{"formula": "Co4NiVS8", "sg": "R3m", "case": "+2% biaxial strain in the (0001) plane", "xc": "r2SCAN meta-GGA", "strain perpendicular to the (0001) plane [%]": -1.492}
{"formula": "Hg3Mg5S7Se", "sg": "P3m1", "case": "-2% biaxial strain in the (0001) plane", "xc": "r2SCAN meta-GGA", "strain perpendicular to the (0001) plane [%]": 1.848}
{"formula": "Pt3Cu4", "sg": "R3m", "case": "-2% biaxial strain in the (0001) plane", "xc": "r2SCAN meta-GGA", "strain perpendicular to the (0001) plane [%]": 1.881}
{"formula": "Ga2Mo3Ru3", "sg": "No. 160", "case": "+2% isotropic strain within the (0001) plane", "xc": "r2SCAN meta-GGA", "strain perpendicular to the (0001) plane [%]": -1.664}
{"formula": "Ga2SSe", "sg": "No. 160", "case": "-1% isotropic strain within the (0001) plane", "xc": "r²SCAN+D3(BJ)", "strain perpendicular to the (0001) plane [%]": 0.734}
{"formula": "HgSSeZn", "sg": "No. 160", "case": "-3% isotropic strain within the (0001) plane", "xc": "DFT (PBEsol)", "strain perpendicular to the (0001) plane [%]": 2.354}
{"formula": "S6SnTiZr", "sg": "No. 146", "case": "+1% isotropic strain within the (0001) plane", "xc": "HSE06+D3", "strain perpendicular to the (0001) plane [%]": -0.443}
{"formula": "Hg3Se3Te4Zn4", "sg": "No. 160", "case": "-1% isotropic strain within the (0001) plane", "xc": "r2SCAN meta-GGA", "strain perpendicular to the (0001) plane [%]": 0.724}
{"formula": "S4SeSn4Te3", "sg": "No. 156", "case": "+2% isotropic strain within the (0001) plane", "xc": "r²SCAN+D3(BJ)", "strain perpendicular to the (0001) plane [%]": -1.778}
{"formula": "Ni3ZnO7", "sg": "R-3", "case": "+1% biaxial strain in the (0001) plane", "xc": "HSE06 hybrid DFT", "strain perpendicular to the (0001) plane [%]": -0.980}
{"formula": "CoMn2Pt5", "sg": "No. 156", "case": "+3% isotropic strain within the (0001) plane", "xc": "DFT (PBEsol)", "strain perpendicular to the (0001) plane [%]": -3.033}
{"formula": "C6CrSi4W", "sg": "No. 156", "case": "+1.6% isotropic strain within the (0001) plane", "xc": "DFT (PBEsol)", "strain perpendicular to the (0001) plane [%]": -0.715}
{"formula": "Be3Zn3S4Te2", "sg": "P3m1", "case": "+0.75% biaxial strain in the (0001) plane", "xc": "HSE06 hybrid DFT", "strain perpendicular to the (0001) plane [%]": -0.333}
{"formula": "AlYZn", "sg": "No. 194", "case": "-1.2% isotropic strain within the (0001) plane", "xc": "r2SCAN meta-GGA", "strain perpendicular to the (0001) plane [%]": 1.162}
{"formula": "AgC2Li", "sg": "No. 187", "case": "+3% isotropic strain within the (0001) plane", "xc": "HSE06 hybrid DFT", "strain perpendicular to the (0001) plane [%]": -0.035}
{"formula": "Cl6Cu2Mo", "sg": "No. 148", "case": "-1.5% isotropic strain within the (0001) plane", "xc": "r²SCAN+D3(BJ)", "strain perpendicular to the (0001) plane [%]": 0.808}